Simulation summary

[optB88-vdW] trigonal Al₃AsGaSb₃ [P3m1], +2.4% uniaxial strain along [0001], other dimensions held: strain energy Es = 5.628 meV/atom, uniaxial stress σ (positive in tension) = 2.501 GPa
[MS1] BiSb3O8 [C2], +3% biaxial strain in the (001) plane, other dimensions held: strain energy Es = 17.93 meV/atom, average in-plane stress (tensile positive) = 7.090 GPa
[PET-OMAD-S+D3(BJ) (machine-learned potential)] cubic barium aluminum tantalate [Fm3̄m], +0.5% uniaxial strain along [001]: strain energy Es = 0.195 meV/atom, uniaxial stress σ (positive in tension) = 1.002 GPa
[r2SCAN meta-GGA] trigonal GeSi₃ [P3m1], +2.4% biaxial strain in the (0001) plane, other dimensions held: strain energy Es = 16.67 meV/atom, average in-plane stress (tensile positive) = 5.179 GPa